DFT results

| crystal | symmetry | system | functional | remark | result |
|---|---|---|---|---|---|
| Li3VTe4 | P-43m | - | TASK | - | mean electron mass 2.15 m_e |
| LiSc4Ru2 | R-3m | - | r2SCAN meta-GGA | without LO-TO splitting | top optical phonon 406 cm-1 |
| Co4PtAl5 | P4/mmm | +1.6% (001) biaxial strain | r2SCAN+rVV10 | - | calculated band gap 0.00 eV |
| NbWMo | Cmme | 16 GPa | SCAN | - | density of states within about 0.2 eV of the Fermi level 0.450 states/eV per atom |